Within rev-vdW-DF2, *CHCHCCH(O)CH₂CH₂CC → *CCHCCH(O)CH₂CH₂CC + *H over Ir(100) (remark: this method missed its lab check) is found to have an E_TS − E_IS, with the adsorbed reactant as initial state of 1.04 eV.
the reaction C2H6* → C2H5* + H* on Al/Cu-terminated η2-CuAl(001) (axes b < c < a) was studied in RPBE//rev-vdW-DF2 (remark: the reactant is unbound in this method, so this means little), where its E_TS − E_IS, with the adsorbed reactant as initial state equals 1.57 eV.